{"compound": "clausthalite (lead selenide)", "observed": "band gap = 0.28 eV (300 K)", "method": "DFT (PBE)", "calculated largest eigenvalue gap in the neighborhood of the Fermi level [eV]": 0.378, "calculated electronic gap between occupied and empty levels [eV]": 0.378}
{"compound": "SnZrS4", "space_group": "P2/m, #10", "system": "two-dimensional crystal, 4-layer slab", "method": "r²SCAN+rVV10", "ionization energy [eV]": 6.8}
{"compound": "WTaSi4", "space_group": "C2/m, #12", "system": "point defect Nb_W, 25% Nb doping", "method": "DFT (PBE)", "DOS within ~0.4 eV of EF [states/eV per atom]": 0.249}
{"compound": "ZrSiC2", "space_group": "R3m, #160", "method": "PET-OMAD-S (machine-learned potential)", "remark": "doubtful: the cell is unstable against strain in DFT", "stiffness matrix element C44 [GPa]": 23.76, "Poisson's ratio (Voigt–Reuss–Hill average)": 0.347, "polycrystalline longitudinal sound velocity [km s⁻¹]": 7.191, "transverse acoustic velocity vT in polycrystalline form [km s⁻¹]": 3.482, "Debye characteristic temperature from elastic data [K]": 492.8}